DFT results

compound	case	functional	remark	Arrhenius activation energy Ea with the adsorbed state as initial state, T = 250 °C [eV]
clean Ru(0001)	reaction RuO4 → RuO3* + O* at a full inhibitor layer of butanethiol (bound by BuSH → C4H9S* + ½ H2; 5.7 per nm²), supercell area 1.57 nm², p_gas = 10 Pa	transition-state theory on r2SCAN+rVV10	not checked against measurements; each molecule is taken to wait as the bound ion; from a constrained structure, not a true saddle; the adsorbed precursor is ionized, so this holds only at about one per cell; the inhibitors move aside, over an unknown barrier; the rate leaves out the wait in a deeper state, so may be far too fast; the top may be a constrained point on the way into the layer; with estimated vibrations	1.43